Simulation summary

crystal & symmetry & experiment & functional & bulk modulus [GPa] \\
\hline
YCo2Ge2 & I4/mmm & - & PBEsol & 143 \\
AgI & P63mc & AgI (B4, P63mc): bulk modulus = 24 GPa (295 K) & r²SCAN+rVV10 & 19 \\
AgRhS2 & P21/m & - & r²SCAN+rVV10 & 102 \\
ZrNiAl-type TbPdAl & - & - & r²SCAN & 101 \\
YZrPt6 & P4/mmm & - & r²SCAN & 210 \\
Co3Sn7 & Im-3m & - & r²SCAN & 104 \\
orthorhombic CaBi2Ta2O9 & - & - & r²SCAN & 83 \\
B2AsP & I-42d & - & r²SCAN & 155 \\
RbV3O8 & P21/m & - & r²SCAN & 32 \\
Mg2CdSe3 & Cc & - & r²SCAN+rVV10 & 52 \\
YTi4N6 & Cmcm & - & r²SCAN & 238 \\
HfGeS & P4/nmm & - & r²SCAN+rVV10 & 138 \\